Simulation summary

Calculations on one impact of a neutral 15 eV Ar atom on rearranged form of amorphous Al2O3 with F (incident along the normal, aimed at a point 0.1 Å from the middle of the widest gap between the top atoms, on a line that passes 0.39 Å from Al 1.4 Å below the top and 1.55 Å from O 0.9 Å below the top, slab at 0 K, depths below the host's highest atom, negative above it) with r2SCAN molecular dynamics (remark: one trajectory, not a mean; a learned potential made the glass) yield an instantaneous slab kinetic energy (t = 71.8 fs) of 5.41 eV, an instantaneous slab kinetic energy (t = 92.3 fs) of 4.75 eV, an instantaneous slab kinetic energy (t = 114.8 fs) of 5.62 eV, an instantaneous slab kinetic energy (t = 154.9 fs) of 5.29 eV and an instantaneous slab kinetic energy (t = 196.8 fs) of 5.03 eV.
Calculations on the Hf(HBr)N adsorbate on the Hf/N-terminated HfN(100) facet with rev-vdW-DF2 yield a net atoms-in-molecules (AIM) charge of the adsorbate of -0.50 e, a work function shift on adsorption at 1 adsorbate per 1.03 nm² of 0.59 eV and a harmonic ν_max of the adsorbate of 1469 cm⁻¹.
Calculations on SiH4(ads) → SiH3(ads) + H(ads) on Mo(321) at a Si precoverage of 5.4 nm⁻² (1.11 nm² cell) with RPBE//rev-vdW-DF2 yield a saddle-point energy with respect to the gaseous reactant of -0.91 eV.
With DFT (r2SCAN), we obtain for an H atom (neighbours In at 1.80 Å (which has 4 O), Zn at 2.02 Å (4 O), Zn at 2.21 Å (4 O); nearest O at 2.39 and 2.64 Å) at an O vacancy with one H 3.7 Å away (charge +1; as H on metal; the missing O was bonded to 3 In and 2 Zn; the metals nearest to the vacant site are Zn at 2.2 Å, In at 2.2 Å, In at 2.3 Å, In at 2.5 Å and Zn at 2.5 Å) in amorphous multicomponent oxide with In, Ga and Zn cations in a mole ratio of 2:1:3 (remark: such values missed their lab check, which had only other elements; a learned potential made the glass) a ²H NMR quadrupolar coupling parameter C_Q of 0.054 MHz and an electric-field-gradient (EFG) asymmetry η of 0.26.
With optB88-vdW//rev-vdW-DF2, we obtain for Al(CH3CH(CH2)CH3)2(EtCp) adsorbed on Al-terminated NiAl(100) (remark: the same calculation in rev-vdW-DF2 missed its lab check; a bond is so stretched that an adsorbate may be little more than its pieces; an adsorbate's ring lies on the surface, and has nearly left its metal; some starts fell apart, so it may be short-lived) an Ead (negative = bound) of -3.10 eV and an E_form (ref. Al(s), CH4(g), H2(g)) of 8.71 eV.
With rev-vdW-DF2, we obtain for SiHCl3* dissociation into SiCl3* and H* on Si-terminated TaSi2(10-12) with 6.5 preadsorbed I atoms per nm² (1.53 nm² cell) (remark: this method missed its lab check on clean surfaces' barriers; the barrier may be too high, as the path starts above the reactants' lowest state; the surface itself rearranges; the layer rearranges into a higher form than its reference, and a lower one may exist; the search may have missed a lower arrangement of the layer) a saddle-point energy with respect to the gaseous reactant of 2.60 eV.
Calculations on a Zn monomer on bare ZrN(100) with RPBE (remark: the same calculation in r2SCAN+rVV10 missed its lab check on metal adatoms; the program warned about an electronic state) yield an adsorption energy relative to the free atom (negative = bound) of -0.141 eV.
With hybrid DFT (HSE06), we obtain for a nearest-neighbor Hf(Si)–Cu(i) pair in α-quartz SiO2 (charge +2, spin 1/2, about C1 symmetry, nucleus: Si with 4 O at 1.57 to 1.68 Å, 2.77 Å from the atom with the most spin) (remark: the isotropic part lacks core polarization) a ²⁹Si isotropic hyperfine coupling constant of 3.19 MHz and an anisotropic HF interaction constant b for ²⁹Si (defined by A∥ = a + 2b) of -0.51 MHz.
Calculations on a H-WTe2 monolayer on polar monolayer Ga2S3 with the α-In2Se3 structure (1×1 on 1×1 cells, the polar layer strained to fit) with r2SCAN+rVV10 (remark: not checked against measurements) yield a biaxial strain of the α-In2Se3-type Ga2S3 layer of -1.45 %, an absolute electrostatic potential step across an isolated α-In2Se3-type Ga2S3 layer on this lattice of 1.638 V and a biaxial strain of the H-WTe2 layer of 0.00 %.
With DFT (r2SCAN), we obtain for the (111) surface of cubic gallium arsenide (GaAs) (#216) (19.6 Å slab, relaxed in the 1×1 cell, cut between atomic planes 2.46 Å apart, with Ga outermost on one side and As on the other) (remark: may depend on the slab's thickness) an electron work function (on the side cut with Ga outermost) of 4.07 eV and an electron work function (on the side cut with As outermost) of 5.41 eV.
With DLPNO-CCSD(T)/CBS//B3LYP-D4 plus ωB97M-V/SMD solvation, we obtain for Ge–Si bond cleavage in GeH2(SiH3)-SiH3 (a cluster model of SiGe) by F⁻ in aqueous solution (2 further explicit waters, etchant at 1 mol/L, direct path with no adduct) (remark: this method missed its lab check) a ΔGRC relative to isolated reactants (T = 25 °C) of 36.3 kJ/mol, a Gibbs energy of the first transition state relative to the separated reactants (Ge-F forms, Ge-O forms and Ge-Si breaks, 25 °C) of 166.4 kJ/mol, a G_rel of the intermediate after bond scission and attachment of a new group to the center (25 °C, reference: separated reactants) of 163.5 kJ/mol, a Gibbs energy ΔG of transition state 2 (transfer of hydrogen) relative to the infinitely separated reactants at 25 °C of 172.4 kJ/mol and a Gibbs free energy of the product complex relative to the separated reactants at 25 °C of 55.2 kJ/mol.
With r2SCAN on HSE06 geometries, we obtain for a nearest-neighbor Al(Hf)–Cu(i) pair in monoclinic HfO2 (#14) (charge -1, spin 1/2, about C1 symmetry, nucleus: O with 4 Hf at 2.13 to 2.28 Å, 3.04 Å from the atom with the most spin) (remark: this charge is never the stable one; in a test radical the isotropic part was over 25% off the all-electron value) a ¹⁷O isotropic hyperfine coupling constant of -16.7 MHz and a ¹⁷O anisotropic hfi parameter (A∥ − a)/2 of -6.97 MHz.
With PBEsol ΔSCF on r2SCAN+rVV10 geometries, we obtain for a surface Ge atom (bonded to H and 2 Ge, and to O of the adsorbate; 1.5 Å below the adsorbate-free surface's top heavy atom) beside reacted N2O (split into N2 (with no bond to the surface) and O (on Ge)) on Ge(100)-(2×1), with one OH and one H on each dimer, and every OH on the same side of the row (coverage 0.78 per nm²) (remark: a 3p hole stands in for the 3d one; other products may be lower) a binding energy Eb of the germanium 3d5/2 level with respect to the vacuum level of the surface without adsorbates (calibrated to one measured line) of 34.51 eV and a XPS chemical shift of Ge 3d5/2 from the substrate component of 0.64 eV.
Calculations on the (100) surface of cubic intermetallic Cu3Pt (#221) (L12 structure, 18.4 Å slab, relaxed in the 1×1 cell, cut between atomic planes 1.84 Å apart, with Cu and Pt outermost on one side and Cu on the other) with DFT (r2SCAN) yield an electron work function (on the side cut with Cu and Pt outermost) of 5.24 eV and an electron work function (on the side cut with Cu outermost) of 4.59 eV.
Calculations on a C atom (bonded to 2 H, C and Si) of intact adsorbed Si(nPr)(OMe)3 on bare TiN(100) surface (coverage 0.56 per nm²) with r2SCAN ΔSCF on r2SCAN+rVV10 geometries (remark: not checked against measurements) yield an initial-state part of the C 1s shift (relative to C bonded to 2 H, C and Si in gaseous Si(nPr)(OMe)3, after adding the adsorbate-free surface's work function) of 0.06 eV.
Calculations on a Si atom (bonded to 2 O at 1.76 to 1.79 Å, 1 C at 1.81 Å and 1 Si at 2.31 Å; 2.6 Å from the defect's centre; 0.8 Å into the amorphous SiO2 from the interface) at Si on C's site (charge +2; 0.3 Å into the 4H-SiC from the interface) in a stack of SiO2/4H-SiC(11-20) interface with hybrid DFT (HSE06) (remark: one small model of the interface; includes a wider rearrangement of the stack; atoms move off their sites) yield a ground-state intrinsic atomic orbital charge q_IAO of Si of 0.99 e.
With LAK on r2SCAN geometries, we obtain for an O atom (bonded to 1 In and 2 Ga; 3.41 Å from the defect) at an O vacancy with one H 3.1 Å away (charge -1; as H on metal; the missing O was bonded to 2 Ga and 1 Zn; the metals nearest to the vacant site are In at 1.8 Å, Zn at 2.1 Å, Ga at 2.7 Å, In at 3.0 Å and Ga at 3.1 Å) in amorphous In-Ga-Zn oxide (In:Ga:Zn = 1:1:2) (remark: such values missed their lab check; a learned potential made the glass; it may ionize in a larger cell; metals trap two of the electrons, and in HSE06 such forms are almost never as stable as charge +1) a ¹⁷O NMR quadrupolar coupling parameter C_Q of -3.20 MHz.
With LC-ωPBE-D3(BJ)/SMD//B3LYP-D4 with no outer waters, we obtain for the aqueous conversion of [Hf(C8H4O4)(OH)2(H2O)3] (distorted pentagonal bipyramidal, singlet, ligand bound by 2 carboxyl O) to [Hf(C8H5O4)(OH)3(H2O)2] (octahedral, singlet, ligand bound by 1 carboxyl O, protonated at carboxyl O) (balanced by liquid water; ligand, in any protonation state: phthalate) (remark: not checked against measurements) a standard-state Gibbs free energy change (25 °C) of -3.4 kJ/mol.
Calculations on Cr migration by the interstitial mechanism in Ti2N (P42/mnm) with DFT (r2SCAN) (remark: not checked against measurements; a lower path may be missing) yield a migration barrier Em (∥ [001]) of 0.27 eV, an upper bound on the barrier to 3D long-range migration, Em of 2.03 eV and a solution energy at the highest saddle point, relative to bulk Cr of 5.19 eV.
Calculations on a Ga atom (bonded to 5 O at 1.90 to 1.95 Å) in amorphous ternary oxide containing gallium and zinc in a mole ratio of 5 to 1 (defect-free, quenched sample 5) with LAK on r2SCAN geometries (remark: such values missed their lab check; a learned potential made the glass) yield a ⁷¹Ga quadrupole coupling C_Q (eQV_zz/h) of 17.9 MHz.
With rev-vdW-DF2//r2SCAN+rVV10, we obtain for the ligand transfer F* + SiBr4 → Br* + SiFBr3, which hands Br to a top Sc atom (originally bonded to 5 F) on ScF3(100) slab at its fivefold-coordinated site (1.62 nm² cell) (remark: not checked against measurements) an E_ads before reaction (negative = bound) of -0.41 eV, a ΔE_rxn (separated reactants → separated products) of -0.40 eV, a reaction energy from the separated reactants to the adsorbed products, before desorption of -0.64 eV and a desorption energy of the volatile product of 0.24 eV.
Calculations on the band of the symmetric C-H stretch of CH3 bonded to three Ru (one mode per cell) at the reacting site after the step NMe2* → NMe* + CH3* (earlier: NMe2 is adsorbed alone) on bare ruthenium (0001) substrate (1.0 nm² cell) with rev-vdW-DF2 (remark: not checked against measurements; the product may have lower forms) yield a surface-normal component of the infrared intensity per cell of 0.0 km/mol.
Calculations on Si replacing Cu at the Σ5 [001](310) symmetrical tilt boundary of fcc Cu (one Si atom per 0.20 nm² of boundary, pulled along its normal at 0 K with the lateral lattice held, 40-site bicrystal 3.6 Å across at its narrowest with boundaries 12 Å apart) with RPBE (remark: not checked against measurements; usually a few % past an instability) yield an ideal tensile strength (maximum normal stress) of 13.1 GPa.
Calculations on a Li(Ti) center in orthorhombic titanium silicide (TiSi2) (#63) (rich limits set by the pure elements or spontaneous vacancies, ignoring other compounds) with DFT (r2SCAN) (remark: not checked against measurements) yield a heat of solution of bulk lithium at the Ti-rich limit of 2.02 eV and a heat of solution of bulk lithium at the Si-rich limit of 0.61 eV.